[DFT (r2SCAN)] LiZn4N3 (P3m1, No. 156): ρ = 5.62 g/cm3, energy above the convex hull of competing phases = 38 meV/atom, E_coh = 2.86 eV per atom
[DFT (r2SCAN)] LuHfRh2 (Fm-3m): ρ = 13.00 g/cm3, energy above the convex hull of competing phases = 51 meV/atom, DOS(EF) = 0.76 per eV per atom
[DFT (r2SCAN)] NaSr2SbO (P4/mmm, No. 123): ρ = 4.53 g/cm3, energy above the convex hull of competing phases = 17 meV/atom, E_coh = 3.80 eV per atom
[DFT (r2SCAN)] YCoSi2 (Cmcm, No. 63): ρ = 5.26 g/cm3, energy above the convex hull of competing phases = -6 meV/atom, E_coh = 5.29 eV per atom, DOS(EF) = 0.44 per eV per atom
[DFT (r2SCAN)] BeB2N2 (P3m1): ρ = 3.01 g/cm3, E_coh = 5.81 eV per atom
[DFT (PBEsol)] AcGa2 (P6/mmm, No. 191): ρ = 8.08 g/cm3, DOS(EF) = 0.64 per eV per atom
[r2SCAN+rVV10] TlPbAs (P-3m1, No. 164): ρ = 9.15 g/cm3, energy above the convex hull of competing phases = 8 meV/atom, E_coh = 2.90 eV per atom, DOS(EF) = 0.24 per eV per atom
[r2SCAN+rVV10] Bi4OI (P-3m1): ρ = 8.64 g/cm3, E_coh = 2.85 eV per atom, DOS(EF) = 0.212 per eV per atom
[r2SCAN+rVV10] K3BAs2 (C2/c, No. 15): ρ = 2.54 g/cm3, energy above the convex hull of competing phases = -15 meV/atom, E_coh = 3.03 eV per atom; vs lab value: density 2.468 g/cm³ (monoclinic, calculated from X-ray cell)
[DFT (r2SCAN)] La3CoN (Pnma, No. 62): ρ = 6.90 g/cm3, E_coh = 4.86 eV per atom, DOS(EF) = 0.462 per eV per atom
[DFT (PBEsol)] Rb2Pd3Tl4 (R-3m): ρ = 9.27 g/cm3, DOS(EF) = 0.70 per eV per atom
[r2SCAN+rVV10] Na2BaAg2Se3 (P4mm, No. 99): ρ = 5.33 g/cm3, E_coh = 3.41 eV per atom
[DFT (r2SCAN)] NaH (P63/mmc): ρ = 1.45 g/cm3, energy above the convex hull of competing phases = 23 meV/atom, E_coh = 1.98 eV per atom; vs lab value: NaH (Fm-3m): cohesive energy 1.98 eV per atom; NaH (rock-salt, Fm-3m): density 1.396 g/cm³
[r2SCAN+rVV10] LaZrN2 (Fd-3m, No. 227): ρ = 7.34 g/cm3, energy above the convex hull of competing phases = 27 meV/atom, E_coh = 6.76 eV per atom, DOS(EF) = 0.20 per eV per atom
[r2SCAN+rVV10] PaSiTe (I4/mmm, No. 139): ρ = 8.89 g/cm3, E_coh = 5.52 eV per atom, DOS(EF) = 0.73 per eV per atom
[DFT (r2SCAN)] NaThTeF3 (P3m1, No. 156): ρ = 6.46 g/cm3, energy above the convex hull of competing phases = 45 meV/atom, E_coh = 5.22 eV per atom
[vdW-DF-cx] BiBrF2 (Pmmn): ρ = 6.10 g/cm3
[DFT (r2SCAN)] LaCF (C2/m, No. 12): ρ = 5.67 g/cm3, energy above the convex hull of competing phases = -33 meV/atom, E_coh = 6.36 eV per atom, DOS(EF) = 0.26 per eV per atom
[r2SCAN+rVV10] TlSc5Te8 (C2/m, No. 12): ρ = 5.59 g/cm3, energy above the convex hull of competing phases = 16 meV/atom, E_coh = 4.43 eV per atom
[DFT (r2SCAN)] Na2TiTeO6 (R3, No. 146): ρ = 4.26 g/cm3, energy above the convex hull of competing phases = -41 meV/atom, E_coh = 4.74 eV per atom
[r2SCAN+rVV10] Ta2BS2 (P-3m1): ρ = 8.77 g/cm3, E_coh = 6.89 eV per atom, DOS(EF) = 0.259 per eV per atom
[DFT (r2SCAN)] orthorhombic Ca2Si (Pnma): ρ = 2.18 g/cm3, energy above the convex hull of competing phases = -43 meV/atom, E_coh = 3.49 eV per atom; vs lab value: density 2.17 g/cm³ (PbCl2 type)
[r2SCAN+rVV10] Na3AlF6 (Fm-3m, No. 225): ρ = 2.91 g/cm3, energy above the convex hull of competing phases = 72 meV/atom, E_coh = 4.61 eV per atom; vs lab value: density 2.77 g/cm³ (cubic, high-temperature phase, stable above 565 C)
[DFT (r2SCAN)] CaGa2S4 (Fddd, No. 70): ρ = 3.31 g/cm3, energy above the convex hull of competing phases = -36 meV/atom, E_coh = 4.12 eV per atom
[r2SCAN+rVV10] Ba2TlN (Cmcm, No. 63): ρ = 6.94 g/cm3, energy above the convex hull of competing phases = 35 meV/atom, E_coh = 3.49 eV per atom, DOS(EF) = 0.40 per eV per atom
[r2SCAN+rVV10] Cd5Te4Cl2 (P-4m2): ρ = 5.38 g/cm3, energy above the convex hull of competing phases = 43 meV/atom, E_coh = 2.48 eV per atom
[r2SCAN+D4] Hg3SiSe2F6 (P-3m1, No. 164): ρ = 7.44 g/cm3, energy above the convex hull of competing phases = -124 meV/atom
[DFT (r2SCAN)] Hg3As2O6 (P-31m, No. 162): ρ = 6.63 g/cm3, E_coh = 3.12 eV per atom
[DFT (r2SCAN)] La4Hf3O12 (R-3): ρ = 8.21 g/cm3, energy above the convex hull of competing phases = 37 meV/atom, E_coh = 7.42 eV per atom
[DFT (r2SCAN)] BaMn2Sb2 (P-3m1, No. 164): ρ = 5.37 g/cm3, energy above the convex hull of competing phases = 52 meV/atom, E_coh = 3.41 eV per atom
[DFT (r2SCAN)] YZrNbH3 (P4/nmm, No. 129): ρ = 5.86 g/cm3, energy above the convex hull of competing phases = 52 meV/atom, E_coh = 4.38 eV per atom, DOS(EF) = 0.45 per eV per atom
[r2SCAN+rVV10] CsInBr3 (Fm-3m, No. 225): ρ = 4.38 g/cm3, energy above the convex hull of competing phases = 22 meV/atom, E_coh = 2.99 eV per atom